Simulation summary

crystal & space group & system & method & conduction-band effective mass [m0] \\
\hline
tetragonal RbAgO & #139 & (100) biaxial strain, ε∥ = -1.5%, ε⊥ = 0 & GLLB-SC & 0.63 \\